First-principles data

With ωB97M-V//ωB97X-D3(BJ), we obtain for gaseous NiCpH (name: (cyclopentadienyl)hydridonickel) a GS spin multiplicity of 3.

With ωB97M-V//ωB97X-D3(BJ), we obtain for gaseous OsH⁺ (cation of: osmium monohydride) a GS spin multiplicity of 5.

Calculations on gaseous Re(O)H⁺ (cation of: hydridooxorhenium) with ωB97M-V//ωB97X-D3(BJ) (remark: a ground state's spin is unsure) yield a GS spin multiplicity of 2.

Calculations on gaseous SbHCl⁺ (cation of: chlorohydridoantimony) with ωB97M-V//ωB97X-D3(BJ) yield a GS spin multiplicity of 1.

With ωB97M-V//ωB97X-D3(BJ), we obtain for gaseous GaEtCl⁻ (anion of: chloro(ethyl)gallium) a GS spin multiplicity of 1.

Calculations on gaseous Mo(SiH3O)2F2 with ωB97M-V//ωB97X-D3(BJ) yield a GS spin multiplicity of 3.

Calculations on gaseous MoHF2⁻ (anion of: difluorohydridomolybdenum) with ωB97M-V//ωB97X-D3(BJ) yield a GS spin multiplicity of 5.

Calculations on gaseous MoMeF3⁺ (cation of: trifluoro(methyl)molybdenum) with ωB97M-V//ωB97X-D3(BJ) yield a GS spin multiplicity of 2.

With ωB97M-V//ωB97X-D3(BJ), we obtain for gaseous GeMe(SiH3) (name: methyl(silyl)germanium) a GS spin multiplicity of 1.

Calculations on gaseous RuF2⁺ (cation of: ruthenium difluoride) with ωB97M-V//ωB97X-D3(BJ) yield a GS spin multiplicity of 4.

With ωB97M-V//ωB97X-D3(BJ), we obtain for gaseous V(NH2)3 (name: triamidovanadium) a GS spin multiplicity of 3.

Calculations on gaseous TaCl4 with ωB97M-V//PBE0-D3(BJ) yield a multiplicity of the most stable spin state of 2.

Calculations on gaseous SiF(NMe2) (name: (dimethylamido)fluorosilicon) with ωB97M-V//ωB97X-D3(BJ) yield a GS spin multiplicity of 1.

With ωB97M-V//PBE0-D3(BJ), we obtain for gaseous AgBr a multiplicity of the most stable spin state of 1.

Calculations on gaseous Br with ωB97M-V//ωB97X-D3(BJ) yield a GS spin multiplicity of 2.

With ωB97M-V//ωB97X-D3(BJ), we obtain for gaseous CrOF⁻ (anion of: fluorooxochromium) a GS spin multiplicity of 5.